Calculated properties

Rh6VZr in P4/mmm, tetragonal by GGA-PBEsol → density of electronic states g(E) within roughly 0.4 eV on either side of the Fermi level 0.768 states/eV per atom
AlFe3 in Fm-3m, cubic, Ga substitutional on Fe (Ga_Fe) (next to 8 Fe), 8.33% Ga by HSE12s → density of electronic states g(E) within roughly 0.4 eV on either side of the Fermi level 0.423 states/eV per atom, spin polarisation in the vicinity of the Fermi level -64.06 %, net spin magnetisation per cell 29.89 Bohr magnetons, maximum local spin moment 3.133 Bohr magnetons